Task: estimate the HISS result for missing O atom near the interface of an Al2SiO5 film on GaN(0001) (depth 4.8 Å in a-Al2SiO5 from interface 2 with the N face (000-1) of GaN, site with 3 Al neighbours) (remark: one site in one model; shallow levels aren't counted; includes a wider rearrangement of the stack; a lower structure may be missing).
Answer: stable charge across the gap of GaN 2 e

Q: What does r2SCAN give for an O atom (bonded to 1 In and 2 Ga; 3.45 Å from the defect) at an O vacancy (charge +2; the missing O was bonded to 2 In, 1 Ga and 1 Zn; nearest metals Zn at 2.3 Å, In at 2.5 Å, In at 2.7 Å, Ga at 2.9 Å and In at 3.1 Å) in a-InGaZnO (In:Ga:Zn = 3:1:1) (remark: such values missed their lab check; a learned potential made the glass)?
A: The quadrupole coupling C_Q of ¹⁷O is 5.54 MHz and the field-gradient asymmetry η is 0.78.